crystal	case	theory	remark	Hf 4f7/2 binding energy (referenced to the vacuum level of the adsorbate-free surface, calibrated to one measured line) [eV]
hydroxylated monoclinic HfO2(-111), with 2.3 terminal OH and 2.3 bridging OH per nm²	surface Hf atom (bonded to 6 O and H; 1.6 Å below the adsorbate-free surface's top heavy atom) beside reacted SiH3Cl (split into SiH3 (on Hf and O) and Cl (on Hf)), coverage 0.76 per nm²	PBEsol ΔSCF on r²SCAN+rVV10 geometries	its lab check passed, but had no case like this; its calibration, in a metal, may not carry over; other products may be lower; less sure for a transition metal in a compound	21.13
α-cristobalite SiO2(101) with 4.9 single silanols per nm²	Hf atom (in C9H21HfO3; bonded to 3 O, and to 2 O of the surface) of the adsorbed product of the step O-H* + Hf(OiPr)4 → O-Hf(OiPr)3* + iPrOH, coverage 0.61 per nm²	HSE06 ΔSCF on r²SCAN+rVV10 geometries	its lab check passed, but had no case like this; its calibration, in a metal, may not carry over; the product may have lower forms; less sure for a transition metal in a compound	21.96